Calculated properties

We ran r2SCAN+U on Pb₄MnSb₃O₁₃ in Cm and found that its average electron effective mass is 0.32 m_0.

We ran r2SCAN with spin–orbit coupling on V5Mn6Ge in Cmmm and found that its magnetocrystalline anisotropy constant is 0.081 MJ/m³, its anisotropy energy E_ani is 0.0075 meV per magnetic atom, its μ₀H_K is 0.56 T, its magnetic hardness parameter √(K/(μ₀M_s²)) is 0.87, its upper bound on (BH)_max is 27 kJ/m³ and its spin part of the magnetisation is 0.37 T.

When CsFeS₂ in Immm is calculated with r2SCAN+rVV10 (remark: elastically unstable), the density is 3.71 g cm⁻³. When it is measured, the density is 3.64 g/cm³ (X-ray density, X-ray diffraction).

We ran r2SCAN on Sr₂RhPtZn in Imm2 and found that its optical reflectivity R at 450 nm is 42 %, its optical reflectivity R at 550 nm is 46 %, its optical reflectivity R at 633 nm is 47 % and its optical reflectivity R at 650 nm is 48 %.